Simulation summary

formula  space group  method  remark  energy of formation [eV/atom]  experimental value
Ag3AsO4  P-43n, No. 218  rSCAN  doubtful: it includes the strain energy of another functional's geometry  -0.77  formation enthalpy = -634.29 kJ/mol (298.15 K)